We ran PET-OMat-S (machine-learned potential) on ordered Sn$_{0.1}$Si$_{0.4}$Ge$_{0.5}$ in No. 8 (+1.2% (010) biaxial strain) and found that its volume per atom is 24 Å³/atom.